## anatase TiO2, yttrium–fluorine defect pair (Y(Ti)–F(O)), charge 0, atom: O with 2 Ti at 1.91 to 1.92 Å and 1 Y at 2.23 Å, 2.2 Å from the defect
r2SCAN results
ground-state q_Bader(O): -1.20 e
Δq_Bader(O) relative to the pristine bulk: -0.04 e

## alpha-quartz SiO2 (P3221, no. 154), copper on the silicon site (Cu(Si)), net spin 4 μB at charge +1 and 3 μB at charge 0
r2SCAN results
remark: the same atoms are lower as another defect; one charge would lose its carrier to a band; from an extrapolated curve; such barriers missed their lab check, and real ones can be far lower
classical barrier to hole trapping by the defect in charge state 0, from configuration-coordinate curves: 0.16 eV
Marcus hole-capture barrier, q = 0: 0.17 eV

## H3O⁺-assisted Ge–Si bond oxidation by H2O2 in aqueous solution for the Ge(SiH3)(OH)2-SiH3 cluster model of SiGe, 3 further explicit waters, etchant at 1 mol/L, its parts already together, multistep oxidation
LC-ωPBE-D3(BJ)/SMD//B3LYP-D4 results
remark: this method missed its lab check
relative Gibbs energy of the pre-reactive complex (25 °C, separated reactants as zero): 3.6 kJ mol⁻¹
ΔG for forming the first intermediate from the separated reactants at 25 °C, prior to bond cleavage: 75.7 kJ mol⁻¹
Gibbs free energy of TS2 (Ge–Si bond cleavage) relative to the separated reactants at 25 °C: 101.8 kJ mol⁻¹
relative Gibbs free energy of intermediate 2 at 25 °C (bond broken and not replaced, separated reactants = 0): 32.0 kJ mol⁻¹
Gibbs energy of the third transition state relative to the separated reactants (Ge-O forms, O-O breaks and 2 H transfers, 25 °C): 101.8 kJ/mol
ΔG of the product complex vs. separated reactants (25 °C): -447.9 kJ mol⁻¹

## non-crystalline InGaZnO4 formed by cooling at 3 kelvin per picosecond, O atom (bonded to 1 In, 1 Ga and 1 Zn at 1.87 to 2.15 Å), defect-free, quenched sample 3
r2SCAN results
remark: such values missed their lab check; a learned potential made the glass
C_Q (e²qQ/h) of ¹⁷O: 5.33 MHz
asymmetry ηQ of the quadrupole coupling tensor: 0.45

## slab model of the orthorhombic Pca21 ZrO2 (101) surface (free-standing, 8 cation layers), polar axis c, with 1 H2O taken up on each face and 1 × (H⁺ taken off on the positive face and H⁺ added on the negative face) per 37 Å² cell
r2SCAN+rVV10 results
remark: not checked against measurements
layer-averaged bond length for cation layer 1 (layer 1 at the positive polar face): 2.085 Å
layer-averaged bond length for cation layer 2 (layer 1 at the positive polar face): 2.175 Å
layer-averaged bond length for cation layer 3 (layer 1 at the positive polar face): 2.160 Å
layer-averaged bond length for cation layer 4 (layer 1 at the positive polar face): 2.150 Å
layer-averaged bond length for cation layer 5 (layer 1 at the positive polar face): 2.149 Å
layer-averaged bond length for cation layer 6 (layer 1 at the positive polar face): 2.148 Å

## amorphous In-Ga oxide (In:Ga = 1:1), H atom (of a hydroxyl; nearest O at 1.002 and 1.55 Å; its O has Ga at 1.88 Å (which has 4 O), Ga at 1.96 Å (6 O)) at interstitial H (charge -1; as a hydroxyl; nearest metals Ga at 2.4 Å, Ga at 2.4 Å, Ga at 2.6 Å, In at 2.9 Å and In at 3.1 Å)
r2SCAN results
remark: such values missed their lab check, which had only other elements; a learned potential made the glass; it may ionize in a larger cell; metals trap two of the electrons, and in HSE06 such forms are almost never as stable as charge +1; includes a lasting rearrangement of the glass
C_Q(²H): 0.177 MHz
asymmetry ηQ of the quadrupole coupling tensor: 0.11

## t-phase Hf0.5Zr0.5O2 (P42/nmc) with 3.12% Be (cation-site basis) and 1.56% compensating O vacancies (O-site basis), clamped to the polar phase's (001) plane at 0% biaxial strain, in its own lowest orientation, one quasi-random Zr16Hf15BeO63 cell
PBEsol results
remark: not checked against measurements; the tetragonal cell is distorted, and is tetragonal only on average
orientationally averaged ε∞: 5.23

## oxygen-assisted activation H2* + O* → OH* + H* on Ru(0001) precovered with 11.8 O per nm², 1.02 nm² cell
harmonic transition-state theory on optB88-vdW//rev-vdW-DF2 results
remark: the same calculation in rev-vdW-DF2 missed its lab check on clean surfaces' barriers
log10 of the reverse rate constant in s⁻¹ at 300 °C, per site at unit coverages: 0.8

## H-transfer step from adsorbed MoO(OH)I2 to the Mo(321) surface, MoO(OH)I2* → MoO2I2* + H*
rev-vdW-DF2 results
remark: this method missed its lab check; a bond is so stretched that an adsorbate may be little more than its pieces; the barrier may be far too high, as the path may not begin at the reactant's lowest pose
forward barrier Ea,fwd, referenced to the adsorbed reactant: 0.80 eV

## O + Cu system (two neutral atoms in free space), lowest electronic state found, head-on collision, by centre-of-mass energy
scalar-relativistic MP2 results
remark: not checked against measurements
closest-approach distance at 1000 eV: 0.3864 Å
closest-approach distance at 3000 eV: 0.2426 Å

## wurtzite ZnO (P63mc), N on O's site next to N on O's site, in its lowest form at each charge
DD-r2SCAN results
remark: not checked against measurements
(+2/-1) CTL above the VBM: 2.13 eV
pressure coefficient of the (+2/-1) transition level relative to the valence band maximum: -25 meV/GPa
pressure coefficient of the energy separation from the (+2/-1) level up to the CBM: 40 meV/GPa

## c-BP, oxygen on the phosphorus site (O(P)), neutral, 1 unpaired electron
PBEsol results
remark: from a small supercell, whose images affect the defect strongly
O-B bond length (3 nearest B atoms): 1.64 Å
O–B bond-stretching force constant (3 nearest B neighbours): 2.2 eV/Å²
separation between oxygen and its 4th closest neighboring boron atom: 2.65 Å
bond-stretching force constant k between O and its 4th closest B atom: 0.2 eV/Å²

## CuInP2S6-type monolayer of CuInP2Se6, second-lowest form kept from a search in a 1×2 cell, on the polar form's lattice, space group P21
r2SCAN+rVV10 results
remark: not checked against measurements; only roughly relaxed, and may have returned to the polar or another known form
total-energy difference E_tot − E_tot(polar): 40 meV per 10-atom cell
magnitude of the electrostatic potential step across it: 0.000 V
vertical centre-to-centre distance between the highest and lowest atoms: 3.95 Å

## 4H-SiC, silver on the silicon site (Ag(Si)), in its lowest form at each charge
HSE06 results
remark: not checked against measurements
algebraically smallest eigenvalue of Pij, the elastic dipole tensor, in the 0 charge state (positive if the crystal expands): 12.6 eV
intermediate eigenvalue of the elastic dipole tensor in charge state 0 (positive for lattice expansion): 12.6 eV
elastic dipole tensor, max. principal value (q = 0, > 0 for expansion): 12.8 eV

## β-Si3N4(0001) with 6.0 NH2 and 6.0 NH per nm², etch step (*N)2(*NH)TiF + HF(g) + H2O(g) → (*N)2TiF2···*NH2 + H2O(g) (HF adding across the Ti-N back bond (to *NH), with H2O as the proton's relay; Ti in place of the reacting Si atom), 1.50 nm² cell
rev-vdW-DF2//r2SCAN+rVV10 results
remark: not checked against measurements
total adsorption energy of the two co-adsorbed reactants (negative for exothermic adsorption): -1.22 eV
energy of the separated products relative to the separated reactants: -0.88 eV
reaction energy from separated reactants to adsorbed products: -1.14 eV
E_des of the gaseous product: 0.26 eV

## α-Al2O3 (R-3c), F on O's site next to a vacancy of O, charge 0, spin 1/2, about C1 symmetry, nucleus: O with 4 Al at 1.84 to 1.98 Å, 3.79 Å from the atom with the most spin
r2SCAN on HSE06 geometries results
remark: in a test radical the isotropic part was over 25% off the all-electron value
¹⁷O isotropic hyperfine coupling constant: -32.1 MHz
¹⁷O anisotropic hfi parameter (A∥ − a)/2: -2.67 MHz

## Ga1 P1, oxygen on the phosphorus site (O(P)), net spin 1 μB at charge 0 and 0 μB at charge -1
r2SCAN results
remark: such energies were too low in their lab check
photon energy of vertical emission on electron capture at charge 0, if radiative: 0.24 eV
vertical photoionisation energy for electron release from charge state -1: 1.59 eV
vertical emission energy for radiative capture of a hole by the defect in charge state -1: 0.26 eV
vertical absorption energy for exciting a valence band electron to the defect at charge 0: 1.60 eV

## 12-formula-unit anatase TiO2 cell containing 2 Al_Ti and 1 oxygen vacancy (V_O), one quasi-random cell, stress-free, space group P1, the ideal anatase cell's axes a ≤ b
PBEsol results
remark: the same calculation in PBEsol on the r2SCAN+rVV10 structure missed its lab check
clamped-ion permittivity ε∞,a: 5.79
high-frequency dielectric constant along b: 5.42
cc component of the high-frequency dielectric tensor ε∞: 5.48

## LaCl3(10-10), reaction La(CH3)* + Cl* + CH4(g) → La(CH3)2* + HCl(g) at a top La atom (originally bonded to 8 Cl), 1.96 nm² cell
r2SCAN+rVV10 results
remark: not checked against measurements
reaction energy of the ligand's uptake: 3.04 eV

## amorphous InGaZnO_x (In/Ga/Zn molar ratio 3/1/2), O atom (bonded to 2 In and 1 Ga at 1.85 to 2.45 Å), defect-free, quenched sample 2
LAK on r2SCAN geometries results
remark: such values missed their lab check; a learned potential made the glass
C_Q (e²qQ/h) of ¹⁷O: -2.91 MHz

## bare Ir(111), I atom (bonded to 3 Ir of the surface) of reacted HfI4 (split into HfI3 (on Ir) and I (on Ir)), coverage 0.98 per nm²
r2SCAN ΔSCF on r2SCAN+rVV10 geometries results
remark: its lab check passed, but had no case like this; other products may be lower
Fermi-referenced I 3d5/2 XPS binding energy calibrated to a single measured peak: 619.81 eV

## the product complex of the gas-phase reaction Hf(CH3O)3Cp + SiH3OH → Hf(OSiH3)(CH3O)2Cp + CH3OH, singlet; second reactant: a molecular model of a lone silanol, in its smallest model; surface modeled: silica
ωB97X-D3(BJ) results
S − S(separated reactants) at 298 K and 1 bar: -190.4 J/(mol K)
Hirshfeld group charge Q of the atoms originating from the first reactant: 0.18 e

## Hf1 O4 Zr1 (Pc, no. 7), interstitial hydrogen atom (H(i)), polar orthorhombic phase, Hf and Zr in alternate (001) planes, charge 0, spin 1/2, about C1 symmetry, nucleus: O with 1 H at 1.01 Å, 2 Hf at 2.14 to 2.31 Å and 1 Zr at 2.27 Å, 3.39 Å from the atom with the most spin
HSE06 results
remark: this charge is never the stable one
oxygen-17 hyperfine interaction tensor eigenvalue closest to zero: -72.8 MHz
intermediate-magnitude principal value of the ¹⁷O hyperfine tensor: -73.2 MHz
principal component of A(¹⁷O) with the largest absolute value: -106 MHz
core spin-polarisation contribution to A_iso(¹⁷O): 7.68 MHz

## amorphous In-Zn-O with In:Zn = 1:1, O atom (neighbours Zn at 1.99 Å (which has 4 O), Zn at 2.02 Å (4 O), Zn at 2.07 Å (4 O), In at 2.11 Å (5 O); 2.87 Å from the defect) at an O vacancy (charge +1; the missing O was bonded to 4 In; nearest metals In at 1.9 Å, In at 2.2 Å, In at 2.7 Å, In at 2.7 Å and Zn at 3.1 Å)
r2SCAN results
remark: not checked against measurements; a learned potential made the glass; it may ionize in a larger cell; this form is never the stable one in HSE06
isotropic hyperfine interaction constant of the ¹⁷O nucleus: -61.2 MHz
¹⁷O HFC tensor principal value of least magnitude: -50.6 MHz
intermediate-magnitude principal value of the ¹⁷O hyperfine tensor: -50.8 MHz
principal value of A(¹⁷O) with the largest magnitude: -82.1 MHz

## amorphous InGaZnO_x (In/Ga/Zn molar ratio 1/3/6), O atom (bonded to 4 Zn; 3.51 Å from the defect) at an O vacancy holding one H (charge +1; as H on metal; the missing O was bonded to 2 Ga and 2 Zn; nearest metals Ga at 1.8 Å, Ga at 2.3 Å, Zn at 2.3 Å, Zn at 2.5 Å and Zn at 3.2 Å)
r2SCAN results
remark: such values missed their lab check; a learned potential made the glass
C_Q (e²qQ/h) of ¹⁷O: -1.99 MHz
asymmetry ηQ of the quadrupole coupling tensor: 0.29

## isolated Mo atom on Cu(111) precovered with 1/4 monolayer of Cl
PBEsol results
remark: the same calculation in r2SCAN+rVV10 missed its lab check on metal adatoms; the adatom is metastable, as it's lower once it enters or rearranges the surface; functionals disagree on its spin; the added element's arrangement is assumed
adsorption energy relative to the free atom (negative = bound): -4.658 eV

## transition state of the gas-phase ligand exchange IrCp(CO)2 + Al(CH3)3 → Ir(CH3)(CO)2 + Al(CH3)2Cp, singlet path, step 1 of 2
ωB97X-D3(BJ) results
length of the Ir–C bond that is cleaved in the reaction: 2.26 Å
Mayer bond order of the Ir–C bond broken in the reaction: 1.20
length of the Al–C bond that is cleaved in the reaction: 2.00 Å
Mayer bond order of the Al–C bond broken in the reaction: 0.92
d(Ir–C) for the bond formed by the reaction: 2.89 Å
MBO of the Ir–C bond that forms in the reaction: 0.14

## gaseous aniline, C atom (bonded to H and 2 C; C-C 1.39 Å; the lower in binding energy of 2 such), isolated molecule
PBEsol ΔSCF on r2SCAN+rVV10 geometries results
C 1s core ionization energy (vacuum-level reference, calibrated using one measured peak): 289.77 eV
C 1s CLS relative to C coordinated to 4 H in an isolated CH4 molecule: -1.07 eV

## gas-phase dissociation ZnEt(SiMe3) → ZnEt + SiMe3
r2SCAN-D4//ωB97X-D3(BJ) results
remark: not checked against measurements
bond dissociation energy (BDE) at 0 K: 2.64 eV

## AlN(0001) with its topmost Al atoms 75% NH2-capped and 25% NH3-capped, following MoO2Cl2 chemisorption via N-H* + MoO2Cl2 → N-MoO2Cl* + HCl, reaction MoO2Cl* + H2 → MoHO2* + HCl, 1.00 nm² cell, gas at 10 Pa
transition-state theory on optB88-vdW//r2SCAN+rVV10 results
remark: not checked against measurements; the adsorbed by-product has given its proton to another atom; the polar slab has an unscreened field; the precursor's own reaction is doubtful; the reference surface relaxed to a lower form
decadic logarithm of the reverse reaction rate constant, k in s⁻¹, at 250 °C: 10.8
Ea for desorption of the gaseous product (Arrhenius, 250 °C): 0.42 eV
log10 k in s⁻¹ for the product desorption step at 250 °C: 12.2

## W (110), bare, MoCl5 adsorbed on a full inhibitor layer of CF3COOH (bound by CF3COOH → C2OF3* + O* + ½ H2; 3.4 per nm²), less one molecule per cell,, 1.48 nm² cell
transition-state theory on r2SCAN+rVV10 results
remark: not checked against measurements; with estimated vibrations
kB T² d ln k_des/dT for molecular desorption at 400 °C: 2.57 eV
log10 of the frequency factor for molecular desorption in s⁻¹ at 400 °C: 18.7
base-10 logarithm of the rate constant for desorption of the intact molecule in s⁻¹ at 250 °C: -6.1
base-10 logarithm of the rate constant for desorption of the intact molecule in s⁻¹ at 400 °C: -0.5
base-10 logarithm of the rate constant for desorption of the intact molecule in s⁻¹ at 550 °C: 2.9

## hexagonal BN, nitrogen vacancy (V(N)), at the measured lattice, charge +1, atom: N with 3 B at 1.41 to 1.48 Å, 2.5 Å from the defect
r2SCAN ΔSCF results
remark: such values missed their lab check
N 1s BE shift vs. pristine crystal: 1.27 eV
initial-state N 1s binding-energy shift with respect to the pristine crystal: 1.41 eV
final-state relaxation contribution to the N 1s BE shift from the perfect-lattice value: -0.14 eV